Calculated properties

crystal  space group  case  functional  remark  result
zinc oxide (ZnO)  -  complex of a Cu atom occupying a Zn lattice site and a N atom occupying an O lattice site, charge +2, spin 1, about Cs symmetry, nucleus: N with 1 O at 1.36 Å, 1 Cu at 1.87 Å and 1 Zn at 2.13 Å, part of the defect and with the most spin  r2SCAN on HSE06 geometries  -  quadrupolar coupling constant C_Q for nitrogen-14 4.08 MHz; site spin magnetisation (Voronoi-cell integration) 0.993 electrons
platinum silicide (PtSi)  Pnma  Cu atom occupying a Si lattice site  r²SCAN  not checked against measurements; the crystal distorts easily, so it may depend on the cell  relative formation energy of Cu (most stable site = 0) under extreme Pt-rich conditions, at which a native defect forms at no energy cost 0.00 eV; relative formation energy of Cu (most stable site = 0) under extreme Si-rich conditions, at which a native defect forms at no energy cost 0.25 eV; relative formation energy of Cu (most stable site = 0) at chemical potentials midway between the two limits 0.00 eV
amorphous SiO2 with 4.1 OH/nm²  -  bis(ethylcyclopentadienyl)ruthenium adsorbed on a full inhibitor layer of tris(dimethylamino)(methyl)silane (bound by SiMe(NMe2)3 + H* → SiC5H15N2* + C2H7N; 1.4 per nm²), 1.45 nm² periodic slab model  transition-state theory on rev-vdW-DF2//r2SCAN+rVV10  not checked against measurements; one patch of a glass that a learned potential made; the slab has a lower form; with estimated vibrations  activation energy for molecular desorption from the Arrhenius equation at 250 °C 0.70 eV; log10 of the rate coefficient for molecular desorption in s⁻¹ at 150 °C 9.9; log10 of the rate coefficient for molecular desorption in s⁻¹ at 250 °C 11.5; log10 of the rate coefficient for molecular desorption in s⁻¹ at 350 °C 12.6
bare AlN(10-10)  -  O atom (in C5H7O2; bonded to C, and to Al of the surface; O-C 1.37 Å, O-surface Al 1.75 Å) of reacted acetylacetone (enol) (split into C5H7O2 (on Al and N) and H (on N)), coverage 1.08 per nm²  r2SCAN ΔSCF on r2SCAN+rVV10 geometries  not checked against measurements; other products may be lower  O 1s XPS chemical shift from O bound to C in gas-phase acetylacetone (Hacac) -1.29 eV; initial-state part of the O 1s shift (relative to O bonded to C in gaseous Hacac) -0.26 eV; final-state (screening) part of the O 1s shift (relative to O bonded to C in gaseous Hacac) -1.03 eV
uncovered W(110) vs. NH2/NH-terminated amorphous Si3N4 (4.3 and 4.3 per nm² respectively)  -  initial uptake of HfCl4 after the inhibitor trimethoxy(propyl)silane (100 Pa; a full layer wherever it stays), gas-phase precursor at a pressure of 10 Pa  transition-state theory on r2SCAN+rVV10 (no better than guessing on published processes)  this method missed its lab check on sticking probabilities; first steps on ideal surfaces, not a film's selectivity; one patch of a glass that a learned potential made; the slab has a lower form; this approach missed its lab check on selectivity  log10 of the uptake selectivity for W(110) over Si3N4 (ratio of rates) at 150 °C 0.0
a shorted capacitor of tetragonal (P4mm) PbTiO3 (001) between VN(001) electrodes  -  17 cation planes thick, ending in TiO2, rock-salt VN strained to fit the film, abrupt single-domain model  r2SCAN+rVV10  the same calculation in HSE06 missed its lab check; the electrode is strained by up to 5.3%; sensitive to the k-mesh; carriers spilled into the film in r2SCAN+rVV10, so barriers and fields reflect a pinned band edge, not the interface  E_C − E_F at the interface that the polarisation points away from 0.24 eV; conduction-band offset from the electrode Fermi level (P toward the interface) -0.35 eV; hole Schottky barrier height with polarization pointing away from the interface 1.75 eV; hole injection barrier at the electrode to which the polarization points 2.33 eV
gaseous Co(tmeda)  -  name: (tetramethylethylenediamine)cobalt  binary-encounter-Bethe (BEB) theory on Hartree-Fock orbitals with an ωB97M-V threshold  not checked against measurements; its ionization threshold is unsure; Hartree-Fock's electronic state may differ from DFT's; a ground state's spin is unsure  total cross section for ionization by electron impact at 8 eV 2.80 Å²; total cross section for ionization by electron impact at 10 eV 3.88 Å²; total cross section for ionization by electron impact at 12 eV 4.89 Å²; total cross section for ionization by electron impact at 15 eV 6.52 Å²; total cross section for ionization by electron impact at 20 eV 10.7 Å²; total cross section for ionization by electron impact at 30 eV 17.4 Å²
clean (100) surface of MgO  -  C atom (in C2H3O2; bonded to 2 O and C) of reacted acetic acid (split into C2H3O2 (on Mg) and H (on O)), coverage 0.71 × 10¹⁴ cm⁻²  r2SCAN on r2SCAN+rVV10 geometries  other products may be lower; less sure, as electrons probably drifted into a level that the hole pulls down  net Bader charge of the core-ionized carbon atom, core-hole charge included 0.45 e; adsorbate Bader electron gain in the core-hole state (overstates charge transfer) 0.23
CO adsorbed on Mo(110) precovered with 11.4 O per nm²  -  1.75 nm² cell  rev-vdW-DF2  the layer rearranges into a higher form than its reference, and a lower one may exist; the layer has a lower arrangement that the search missed  minimum adsorbate–surface C–Mo distance 2.12 angstrom; minimum adsorbate–surface O–Mo distance 2.18 angstrom; length of the C–O bond in the adsorbed state 1.32 angstrom
amorphous InGaZnO_x (In/Ga/Zn molar ratio 1/1/4)  -  O atom (neighbours Zn at 1.96 Å (which has 4 O), Zn at 1.97 Å (4 O), Zn at 2.01 Å (4 O), In at 2.22 Å (6 O)), undefected host, quenched structure no. 1, broadening width 1 eV, energies corrected to reproduce the experimental peak in ZnO  r2SCAN with half a core hole  such values missed their lab check; a learned potential made the glass  O K-edge absorption onset at a cross section of 0.25 Mb 531.62 eV; intensity-weighted mean energy of the O K-edge absorption (528–548 eV) 538.88 eV; O K-edge XAS peak position (1st of 3 peaks) 535.7 eV; position of the 2nd of 3 oxygen K-edge absorption peaks 539.2 eV; energy of the 3rd of 3 peaks in the O K-edge XAS spectrum 546.5 eV
SiGe (F-43m) with Sb on 3.12% of the Si sites (7.3×10²⁰ cm⁻³)  -  ordered alloy, periodic array of neutral dopants, at the undoped r2SCAN lattice, no spin-orbit coupling  LAK on r2SCAN geometries  not checked against measurements  Fermi level position above the conduction band edge of the undoped host in the rigid-band approximation (RBA) at the same electron count 0.226 eV; rigid-band density of states at the Fermi level of the undoped host at the same electron concentration 5.1e+21 per eV per cm³
h-boron nitride  -  B monovacancy, at the measured lattice, charge -1, spin 1, about D3h symmetry, nucleus: N with 2 B at 1.40 Å, with the most spin, mean of 3 alike  HSE06  -  a_iso(¹⁴N) 55.6 MHz; axial part b of the ¹⁴N hyperfine interaction (A∥ = a_iso + 2b) 14.7 MHz; quadrupolar coupling constant C_Q for nitrogen-14 2.10 MHz; EFG asymmetry parameter η 0.01; site spin magnetisation (Voronoi-cell integration) 0.592 electrons; integrated s spin density inside the atomic PAW sphere 0.045 electrons
rutile TiO2 supercell (8 formula units) containing 2 interstitial H plus 2 La substituting for Ti  -  most stable configuration found, fully relaxed, P-1 symmetry, ideal rutile axes, a ≤ b  LDA  the same calculation in PBEsol on the r2SCAN+rVV10 structure missed its lab check; the rutile cell is probably only metastable; the rutile cell is partly reconstructed  high-frequency dielectric constant along a 5.19; b-axis optical permittivity 5.39; c-axis electronic dielectric constant 5.80
atomic H adsorbed on Co(0001), with a full layer of H in fcc hollows  -  coverage 1.19 per nm²  vdW-DF2  not checked against measurements  energy of adsorption, negative when adsorption is favorable -1.80 eV; adsorption energy relative to ½ H2 0.65 eV
self-trapped holes (a peroxide at charge +2) in amorphous In-Ga-Zn oxide (In:Ga:Zn = 1:2:1)  -  on atoms within a few Å of an O site at the top of the valence band, originally bonded to Ga at 1.78 Å, Zn at 1.96 Å, In at 2.02 Å, Fermi level at the conduction band minimum, against the perfect film  HSE06 (relaxed in HSE06)  a learned potential made the glass; not checked against measurements, and a related check on crystals missed; one site in one model; includes a lasting rearrangement of the glass  energy of formation for charge state +2 3.46 eV
the aqueous conversion of [Zr(C5H7O2)(OH)3(H2O)] (distorted octahedral, singlet, ligand bound by 2 carbonyl O) to [Zr(C5H7O2)(OH)3] (trigonal bipyramidal, singlet, ligand bound by 2 carbonyl O)  -  balanced by liquid water; ligand, in any protonation state: acetylacetonate  r2SCAN-D4/SMD//B3LYP-D4 with no outer waters  not checked against measurements  standard Gibbs energy difference (products − reactants) at 25 °C 19.7 kJ mol⁻¹